Computed values

Q: What does PBEsol+SOC give for LaAu3Al2 (P6/mmm, No. 191)?
A: The density of states within about 0.2 eV of the Fermi level is 0.546 states/eV per atom.

Q: What does HSE06 give for TiNi6Ga (P4/mmm) (+1.8% shear strain between [100] and [001])?
A: The density of states within about 0.2 eV of the Fermi level is 0.480 states/eV per atom, the energy relative to the unstrained cell is 1.495 meV/atom and the shear stress is 2.367 GPa.

Q: What does PBEsol give for Pd2Co3In3 (P-62m, No. 189) (using the Pd2Au3In3 cell parameters) (remark: doubtful)?
A: The density of states within about 0.2 eV of the Fermi level is 1.063 states/eV per atom.

Task: estimate the PBEsol result for Ta4CoW5 (P4/mmm).
Answer: density of states within about 0.2 eV of the Fermi level 0.687 states/eV per atom, spin polarisation near the Fermi level -5.49 %, shear modulus (Hill average) 90.84 GPa, Young's modulus (Hill average) 244.5 GPa, elastic constant C11 393.7 GPa and elastic constant C12 206.5 GPa